DFT-LDA predicts that the (110) surface plane of HfTiN2 (P4/mmm) (8.7 Å thick layer) has an E_surf of 1.77 J/m^2. SevenNet-l3i5 (machine-learned potential) gives the (111) surface plane of Au3Zn (Pm-3m) (9.3 Å thick layer) an E_surf of 0.63 J/m^2. PET-OMAD-S (machine-learned potential) predicts that the (100) surface plane of CdZn2S2Se (Imm2) (7.9 Å thick layer) has an E_surf of 0.40 J/m^2. PET-OMat-S (machine-learned potential) predicts that the (010) surface plane of GaAl2P3 (Imm2) (5.8 Å thick layer) has an E_surf of 0.96 J/m^2.